Compound; Space group; Functional; Result
CaInP; P3m1, trigonal; r2SCAN+rVV10; "hole effective mass in the ab plane 1.1 m_e; c-axis hole effective mass 0.14 m_e"
CaScSi3O8(OH); P-1; r²SCAN; "hole mass 9° off [1−1−1] 4.3 m_e; hole mass 10° off [111] 7.8 m_e; hole mass 9° off [01−1] 18 m_e"
RbH2BrF8; C2/m, monoclinic; r²SCAN; hole effective mass along [010] 3.1 m_e
Li4HI5; Cm, monoclinic; r2SCAN+rVV10; "hole effective mass along the a axis 1.9 m_e; hole effective mass along [010] 1.9 m_e; effective mass of holes along c* 26 m_e"
KOH·H2O; P2_1/c, monoclinic; r²SCAN; "c-axis hole effective mass 3.5 m_e; hole effective mass along [010] 5.0 m_e; hole effective mass along a* 37 m_e"
Sr2GeSe2S2; Ama2, orthorhombic; r2SCAN+rVV10; "hole effective mass along the a axis 0.96 m_e; c-axis hole effective mass 1.4 m_e; hole effective mass along [010] 6.6 m_e"
RbTlIn2Br8; I-4, tetragonal; r2SCAN+rVV10; "hole effective mass in the ab plane 3.6 m_e; c-axis hole effective mass 8.3 m_e"
Rb10O3Br4; I4/mmm; r2SCAN+rVV10; hole effective mass in the ab plane 1.1 m_e
SrSnF4; P4/nmm, tetragonal; r2SCAN+rVV10; "hole effective mass in the ab plane 2.0 m_e; c-axis hole effective mass 23 m_e"
Tl2BiScS4; P2/m, monoclinic; r2SCAN+rVV10; "effective mass of holes along c* 0.29 m_e; hole effective mass along the a axis 0.71 m_e; hole effective mass along [010] 0.82 m_e"
Na2CeTbSe4; P2/m; r2SCAN+rVV10; hole effective mass along [010] 20 m_e
KLiNbBr6; C2/c, monoclinic; r2SCAN+rVV10; "hole band mass in a direction inclined at 16° to [100] 2.5 m_e; valence-band hole effective mass at an angle of 16° to the reciprocal axis c* 7.0 m_e; hole effective mass along [010] 39 m_e"
C4H4BrCuO4PS; P21/c; r2SCAN+rVV10; "c-axis hole effective mass 1.9 m_e; hole effective mass along [010] 8.4 m_e"
ZnAlPSe; R3m, rhombohedral; r²SCAN; "hole effective mass in the ab plane 0.53 m_e; c-axis hole effective mass 0.97 m_e"
PbFCl-type calcium hydride chloride; -; r²SCAN; "hole effective mass in the ab plane 4.0 m_e; c-axis hole effective mass 28 m_e"
ZnAl2Te2Se2; C2, monoclinic; r2SCAN+rVV10; "hole effective mass along the a axis 0.23 m_e; hole effective mass along [010] 2.3 m_e; effective mass of holes along c* 19 m_e"